DFT results

TaAl₃ (I4/mmm), D022 structure, in shear on (001) along [010], other stresses relaxed by r2SCAN (remark: past the first instability in r2SCAN) → strain normal to the plane (at 24.5% shear strain) 4.6 %, strain normal to the plane (at 28% shear strain) 5.8 %, strain normal to the plane (at 30% shear strain) 6.5 %, strain normal to the plane (at 31.5% shear strain) 7.0 %, strain normal to the plane (at 33.2% shear strain) 7.6 %
amorphous-phase Ga₂O₃, O atom (neighbours Ga at 1.81 Å (which has 4 O), Ga at 1.84 Å (4 O), Ga at 1.95 Å (4 O)), defect-free, quenched sample 7, 1 eV broadening, energy scale calibrated to ZnO's measured peak by r²SCAN with half a core hole (remark: not checked against measurements; a learned potential made the glass) → peak cross-section of the O K-edge absorption (1st of 2 peaks) 1.20 Mb, peak cross-section of the O K-edge absorption (2nd of 2 peaks) 1.30 Mb
zinc-blende Al₀.₆₇Sc₀.₃₃N co-doped with 4.17% Hf on the cation sublattice and 4.17% C on the anion sublattice, stress-free, one quasi-random Al30Sc16Hf2C2N46 cell by LDA (remark: not checked against measurements) → energy relative to the wurtzite phase 129.7 meV per formula unit
Au at the Σ17 (410)[001] symmetric tilt grain boundary in fcc Cu, one solute atom per 0.79 nm² by RPBE (remark: only its sign in r2SCAN was checked against measurements) → Rice-Wang change in the work of separation per solute atom (negative if embrittling) (solute at its most stable site on either fracture surface) -0.04 eV
bare (110) face of InAs, surface In atom (bonded to 3 As, and to F of the adsorbate; 0.4 Å below the adsorbate-free surface's top heavy atom) beside the adsorbed product of the step WF6 → WF5* + F*, coverage 0.64 per nm² by r²SCAN on r²SCAN+rVV10 geometries (remark: the product may have lower forms) → Bader charge of In (ground state) 1.11 e, Bader charge of In (with the core hole, counting its charge) 1.27 e
pristine W(110), N atom (in C12H30MoN4; bonded to C and Mo, and to W of the surface; one of 2 alike) of reacted Mo(NtBu)2(NMe2)2 (split into C10H24MoN3 (on W) and C2H6N (on W)), coverage 0.67 per nm² by RPBE ΔSCF on r²SCAN+rVV10 geometries (remark: its lab check passed, but had no case like this; other products may be lower) → core-level N 1s binding energy (from the Fermi level, calibrated to one measured line) 396.96 eV
bare (111) surface of cubic bixbyite Y₂O₃, O atom (in C2H5O; bonded to C, and to 2 Y of the surface) of reacted EtOH (split into C2H5O (on Y) and H (on O)), coverage 0.52 per nm² by PBEsol ΔSCF on r²SCAN+rVV10 geometries (remark: not checked against measurements; other products may be lower) → core-level O 1s binding-energy shift (relative to O bonded to H and C in gaseous EtOH) -3.24 eV
C₂H₄ on 1L h-BN, free-standing, coverage 0.74 per nm², intact by ωB97M-V//r²SCAN+rVV10 (remark: not checked against measurements) → adsorption energy (negative if bound) -0.22 eV
hydroxylated hexagonal-phase La₂O₃ (0001) (OH coverage = 10.0 nm⁻²), reaction O-H* + O-AlMe(OiPr)* → (O)2Al(OiPr)* + CH4 (later ligand exchange; following O-H* + AlMe2(OiPr) → O-AlMe(OiPr)* + CH4; the grafted Al is bonded to one O and one OH of the surface), 1.20 nm² cell by ωB97M-V//r²SCAN+rVV10 (remark: r2SCAN+rVV10 missed its lab check on barriers; may be largely strain) → activation barrier 1.73 eV, reverse barrier (from the adsorbed products) 1.78 eV
corundum (Al₂O₃), pair made of Al-site La and the O self-interstitial, charge -2 by r2SCAN → Bader charge of O (one atom 4.0 Å from the defect's centre) -1.66 e, Bader charge of O (one atom 4.3 Å from the defect's centre) -1.58 e, Bader charge of Al (one atom 4.5 Å from the defect's centre) 2.50 e, Bader charge of O (one atom 5.0 Å from the defect's centre) -1.58 e, Bader charge of O (one atom 5.5 Å from the defect's centre) -1.67 e
ZnO (space group P63mc) with 1.39% Mn occupancy of the Zn sites (5.9×10²⁰ Mn atoms per cm³), periodic array of neutral dopants, at the undoped r2SCAN lattice, site symmetry 3m by r2SCAN (remark: not checked against measurements) → mean nearest-neighbor distance of Mn 2.035 Å, shortest nearest-neighbor distance of Mn 2.033 Å, longest nearest-neighbor distance of Mn 2.042 Å, displacement of Mn from the lattice site 0.01 Å, magnetic moment per dopant 5 μB, mean nearest-neighbor distance of the replaced atom in the undoped host 1.973 Å
amorphous InGaZnO4 with 6.9 OH per nm², band of the bend of OH bonded to Ga and In (one mode per cell) at the reacting site after the step O-H* + O-HfCl3* → (O)2HfCl2* + HCl (earlier: HfCl4 binds at O-H and loses Cl as HCl), 1.2 nm² cell by r²SCAN+rVV10 (remark: such values missed their lab check in r2SCAN+rVV10; one small patch, and a learned potential made the glass; the product may have lower forms) → harmonic wavenumber 824 cm-1, harmonic wavenumber with D in place of H 648 cm-1
beta-Si₃N₄, pair made of Si-site Al and N-site O, on the N site with 3 Si neighbours at a mean 1.73 Å, net spin 1 μB at charge -1 and 0 μB at charge -2 by HSE06 (remark: one charge is never the lowest (negative U); the pair isn't bound at some charges; such energies were too low in their lab check) → vertical emission energy if radiative (electron capture at charge -1) 0.28 eV, vertical photoionization energy (electron release from charge -2) 2.90 eV, vertical emission energy if radiative (hole capture at charge -2) 2.87 eV, vertical photoionization energy (hole release from charge -1) 5.48 eV
InN, In-site Au by r²SCAN with HSE06 band edges (remark: a further charge may be stable; this method missed its lab check) → highest stable charge 2 e, lowest stable charge 0.00 e
aqueous oxidation of the Si-Si bond of Si(OH)3-SiH2BH3⁻ (a cluster model of boron-doped silicon) by HO2⁻, 3 further explicit waters, etchant at 1 mol/L, multistep oxidation by ωB97M-V/SMD//B3LYP-D4 (remark: this method missed its lab check; the change with temperature is unreliable; continuum solvation is poor at so high a charge) → Gibbs energy barrier at 80 °C (largest rise from the reactants or any minimum reached first) 63.8 kJ/mol, log10 of the Eyring rate per bond in s⁻¹ (80 °C, 1 mol/L of etchant) 3.4
Al₃Sc (Pm3̄m), randomly distributed substitutional Ir on Al sites, 2.9 per 100 lattice sites, or 4% of the Al sites, atoms at rest, averaged over directions by r²SCAN + Kubo-Greenwood on PBEsol geometries → residual resistivity 52.2 μΩ cm, residual resistivity per defect concentration 18 μΩ cm per % of sites